Calculated properties

the gas-phase oxidative addition Co(CO)3 + CH3CH2I → Co(C2H5)I(CO)3
functional: PW6B95-D3(BJ)//ωB97X-D3(BJ)
remark: the same calculation in ωB97M-V missed its lab check on activation energies; backside and radical paths weren't searched
activation enthalpy at 298 K (from separated reactants, doublet path): 52.9 kJ/mol